compound  space group  case  method  remark  equilibrium activation energy of diffusion by W vacancies, from its most stable site (W-rich) [eV]  equilibrium activation energy of diffusion by W vacancies, from its most stable site (C-rich) [eV]
WC  P-6m2  dissolved Li, rich limits set by the pure elements or spontaneous vacancies, ignoring other compounds  optB86b-vdW on r²SCAN geometries  the same calculation in r2SCAN missed its lab check  10.68  9.70